First-principles data

1. Zr<sub>2</sub>TaRu<sub>6</sub>In<sub>3</sub> (Cmmm): r2SCAN+SOC density of states within about 0.4 eV of the Fermi level 0.479 states/eV per atom, energy of mixing from TaRu2In and ZrRu2In in the P4/mmm structure -14.30 meV/atom
2. SrFeCoSi<sub>2</sub> (F222): rMS-RPBEl density of states within about 0.4 eV of the Fermi level 0.592 states/eV per atom